Q: What does HSE give for Sr4SbNBr2 (space group P21/m)?
A: The mean distance d_avg of the 6 nearest atoms from the N site is 2.726 Å.